Calculated properties

* the gas-phase abstraction Co(tmeda)Cl2 + Cl → Co(CH3N(CH2)CH2CH2N(CH3)CH3)Cl2 + HCl, tmeda: tetramethylethylenediamine: PW6B95-D3(BJ) on a saddle from the learned potential OrbMol-v2 (remark: not checked against measurements; DFT didn't confirm this saddle) E(TS) − E(separated reactants), triplet path 1.6 kJ mol⁻¹
* bimolecular gas-phase exchange PtF<sub>6</sub> + SiCl<sub>4</sub> → PtClF<sub>5</sub> + SiCl<sub>3</sub>F: PW6B95-D3(BJ) on a saddle from the learned potential OrbMol-v2 (remark: not checked against measurements; DFT didn't confirm this saddle; strong spin-orbit coupling is left out) relative electronic energy of the TS of elementary step 1 of 2, triplet path, referenced to infinitely separated reactants -44.6 kJ mol⁻¹
* gas-phase oxidative addition of Cl<sub>2</sub> to Rh(CH<sub>2</sub>CHCH<sub>2</sub>)(CO)<sub>2</sub> to form Rh(CH<sub>2</sub>CHCH<sub>2</sub>)Cl<sub>2</sub>(CO)<sub>2</sub>: ωB97M-V on a saddle from the learned potential OrbMol-v2 (remark: not checked against measurements; DFT didn't confirm this saddle) singlet transition-state energy without ZPE relative to the free reactants 64.3 kJ mol⁻¹
* bimolecular gas-phase exchange IrHF<sub>5</sub> + BH<sub>3</sub> → IrH<sub>2</sub>F<sub>4</sub> + BH<sub>2</sub>F: PW6B95-D3(BJ) on a saddle from the learned potential OrbMol-v2 (remark: not checked against measurements; DFT didn't confirm this saddle; strong spin-orbit coupling is left out) TS electronic energy relative to isolated reactants (doublet surface) 29.4 kJ mol⁻¹
* the gas-phase protolysis TaH3Cp2 + HBr → TaH3CpBr + CpH: PBE0-D3(BJ) on a saddle from the learned potential OrbMol-v2 (remark: not checked against measurements; DFT didn't confirm this saddle) TS electronic energy relative to the isolated reactants (singlet surface, step 1 of 2) 96.5 kJ mol⁻¹, TS electronic energy relative to the isolated reactants (singlet surface, step 2 of 2) 137.9 kJ mol⁻¹
* bimolecular gas-phase exchange RuOF<sub>4</sub> + GeH<sub>4</sub> → RuH(O)F<sub>3</sub> + GeH<sub>3</sub>F: r2SCAN-D4 on a saddle from the learned potential OrbMol-v2 (remark: not checked against measurements; DFT didn't confirm this saddle) singlet transition-state energy without ZPE relative to the free reactants 16.2 kJ mol⁻¹
* the gas-phase protolysis Cu(hfac)(cod) + HCl → Cu(cod)Cl + Hhfac, Hhfac: hexafluoroacetylacetone (enol), cod: 1,5-cyclooctadiene, hfac: hexafluoroacetylacetonate: PW6B95-D3(BJ) on a saddle from the learned potential OrbMol-v2 (remark: not checked against measurements; DFT didn't confirm this saddle) singlet transition-state energy without ZPE relative to the free reactants -6.1 kJ mol⁻¹
* gas-phase abstraction Pt(CH3)3Cp + Cl → Pt(CH2)(CH3)2Cp + HCl: PW6B95-D3(BJ) on a saddle from the learned potential OrbMol-v2 (remark: not checked against measurements; DFT didn't confirm this saddle) TS electronic energy relative to isolated reactants (doublet surface) -43.9 kJ mol⁻¹
* the gas-phase reaction MoOF4 + Si(OSiH3)3 → MoF4 + Si(O)(OSiH3)3, second reactant: a molecular model of an E′ centre, which is a threefold Si with an unpaired electron; surface modeled: silica: PW6B95-D3(BJ) on a saddle from the learned potential OrbMol-v2 (remark: not checked against measurements; DFT didn't confirm this saddle) transition-state electronic energy relative to the separated reactants (doublet path, step 2 of 2) 83.9 kJ/mol
* the gas-phase abstraction MoCp2Cl2 + SiH3 → MoCp2Cl + SiH3Cl: ωB97M-V on a saddle from the learned potential OrbMol-v2 (remark: not checked against measurements; DFT didn't confirm this saddle) TS electronic energy relative to isolated reactants (doublet surface) 10.1 kJ mol⁻¹
* reaction of MoI<sub>4</sub> with Si<sub>2</sub>H<sub>6</sub> to form Mo(SiH<sub>3</sub>)I<sub>3</sub> and SiH<sub>3</sub>I in the gas phase: r2SCAN-D4 on a saddle from the learned potential OrbMol-v2 (remark: not checked against measurements; DFT didn't confirm this saddle) E(TS) − E(separated reactants), triplet path 91.7 kJ mol⁻¹
* reaction of VCl<sub>4</sub> with Si<sub>2</sub>H<sub>6</sub> to form V(SiH<sub>3</sub>)Cl<sub>3</sub> and SiH<sub>3</sub>Cl in the gas phase: PW6B95-D3(BJ) on a saddle from the learned potential OrbMol-v2 (remark: not checked against measurements; DFT didn't confirm this saddle) TS electronic energy relative to isolated reactants (doublet surface) 116.9 kJ mol⁻¹
* gas-phase abstraction SiH(N(CH3)2)3 + F → Si(N(CH3)2)3 + HF: PBE0-D3(BJ) on a saddle from the learned potential OrbMol-v2 (remark: not checked against measurements; DFT didn't confirm this saddle) TS electronic energy relative to isolated reactants (doublet surface) -24.1 kJ mol⁻¹
* the gas-phase oxygen transfer Cu(hfac) + N2O → CuO(hfac) + N2, hfac: hexafluoroacetylacetonate: r2SCAN-D4 on a saddle from the learned potential OrbMol-v2 (remark: not checked against measurements; DFT didn't confirm this saddle; a far lower saddle may exist) relative electronic energy of the TS of elementary step 1 of 2, triplet path, referenced to infinitely separated reactants 95.8 kJ mol⁻¹
* bimolecular gas-phase exchange Ru(CH<sub>3</sub>)F<sub>4</sub> + Al(CH<sub>3</sub>)<sub>3</sub> → Ru(CH<sub>3</sub>)<sub>2</sub>F<sub>3</sub> + Al(CH<sub>3</sub>)<sub>2</sub>F: ωB97M-V on a saddle from the learned potential OrbMol-v2 (remark: not checked against measurements; DFT didn't confirm this saddle) transition-state electronic energy relative to the separated reactants (quartet path) -122.0 kJ/mol
* protolysis reaction TiCl<sub>4</sub>(g) + CH<sub>3</sub>C(O)OH(g) → Ti(CH<sub>3</sub>C(O)O)Cl<sub>3</sub>(g) + HCl(g): PW6B95-D3(BJ) on a saddle from the learned potential OrbMol-v2 (remark: not checked against measurements; DFT didn't confirm this saddle) singlet transition-state energy without ZPE relative to the free reactants 9.6 kJ mol⁻¹